Computed values

With r2SCAN+DMFT at 600 K with a fixed double counting, paramagnetic, with an assumed rate for phonons, we obtain for Ga2Fe5Si (P4/mmm) (double counting: fixed, bands: r2scan, kelvin: 600) a resistivity at 600 K by DMFT of 137 μΩ cm.
With DFT (r2SCAN), we obtain for Mn7Ni9 (I4/mmm) a volume of 11.7 Å³ per atom.
With hybrid DFT (HSE06), we obtain for SnTi2CaO6 (Amm2) a volume of 12.9 Å³ per atom.
With DFT (r2SCAN), we obtain for AlZr2N MAX phase a resistivity at 300 K of a square wire 8 nm wide in r2SCAN, with any correction for spin-orbit coupling of 37.7 μΩ cm, a Drude lifetime of the electrons at 300 K in r2SCAN, with any correction for spin-orbit coupling of 11.9 fs, a phonon-limited resistivity at 77 K by Ziman's formula of 2.69 μΩ cm, a plasma energy in r2SCAN, with any correction for spin-orbit coupling of 4.08 eV, a rise of the phonon-limited resistivity with temperature at 300 K in r2SCAN, with any correction for spin-orbit coupling of 0.401 % per K and a ratio of the highest to the lowest resistivity by direction in r2SCAN, with any correction for spin-orbit coupling of 1.34.
With a calculation of effective masses (r2SCAN on HSE06+D3's structure, without spin-orbit coupling), we obtain for SiTe2 (silicon ditelluride) (I-42d) a holes' distance to the next band at their edge of 0.40 eV.
With DFT (r2SCAN), we obtain for BeAu2GeSe4 (I-4) a density of 7.23 g/cm³, an energy above competing phases of 131 meV/atom and a cohesive energy of 3.33 eV/atom.
Calculations on Fe6VTi (P4/mmm) with DFT (r2SCAN) yield a bulk modulus of 147 GPa.
Calculations on W2O5 (tungsten pentoxide) (P2/m) with r2SCAN+U yield a net moment of 0.00 μB per atom.
With r2SCAN+U, with HSE06's ε∞, we obtain for β-vanadyl sulfate (Pnma) a static permittivity of 7.5.
Calculations on Li2CaGeO4 (lithium calcium germanate) (I-42m) with AMSET without the carriers' screening of phonons (r2SCAN's bands fitted to HSE06's, with spin-orbit coupling) yield a share of polar phonons in the pure crystal's scattering of electrons at 600 K of 90 %, a ratio of the best axis's peak power factor with electrons at 600 K by AMSET to the worst axis's at that doping of 1.3, a peak power factor with electrons at 600 K by AMSET along the best axis of 1.8 μW/(cm K²), a conductivity with 10¹⁹ electrons per cm³ at 600 K by AMSET of 15 S/cm and a mobility with 10¹⁹ electrons per cm³ at 600 K by AMSET of 9 cm²/(V s).
With r2SCAN+U, we obtain for Li2VF6 (P42/mnm) a density of 3.19 g/cm³ and an energy above competing phases of -37 meV/atom.
Calculations on AlZnPSe (Pca21) with hybrid DFT (HSE06) yield a calculated band gap of 3.14 eV.
Calculations on Mg3Se2S (P-3m1) (temperature: 300) with Boltzmann equation in r2SCAN+rVV10 yield a mean lattice thermal conductivity at 300 K by the Boltzmann equation in r2SCAN of 5.33 W/(m K), a lattice thermal conductivity in r2SCAN with dispersion forces at 300 K in the worst direction of 5.13 W/(m K), a ratio of the best direction's lattice thermal conductivity to the worst's at 300 K by the Boltzmann equation in r2SCAN of 1.06, a mean width of the phonons, as a share of their frequency, at 300 K by the Boltzmann equation in r2SCAN of 2.27 % and a share of the lattice thermal conductivity that is tunnelling between modes at 300 K by the Boltzmann equation in r2SCAN of 4.55 %.
Calculations on ZrHf (P-6m2) with the Boltzmann equation for a metal (r2SCAN, scaled by Ziman's formula, with PBEsol's spin-orbit correction) yield a phonon-limited resistivity at 77 K by Ziman's formula in r2SCAN, with any correction for spin-orbit coupling of 7.54 μΩ cm.
With DFT (r2SCAN), we obtain for KSb (P21/c) a lattice thermal conductivity along a at 300 K by the Boltzmann equation in r2SCAN of 0.53 W/(m K), a lattice thermal conductivity along b at 300 K by the Boltzmann equation in r2SCAN of 0.85 W/(m K), a lattice thermal conductivity along c at 300 K by the Boltzmann equation in r2SCAN of 0.60 W/(m K), a free path beyond which half of the heat is carried at 300 K by the Boltzmann equation in r2SCAN of 16.5 nm, a mean lattice thermal conductivity with one isotope of each element at 300 K by the Boltzmann equation in r2SCAN of 0.65 W/(m K) and a share of the heat-carrying phonons' scattering that is by four-phonon collisions at 300 K by the Boltzmann equation in r2SCAN of 7.9 %.
Calculations on CdSb2S4 (C2/m) with hybrid DFT (HSE06) yield a net moment of 0.00 μB per atom.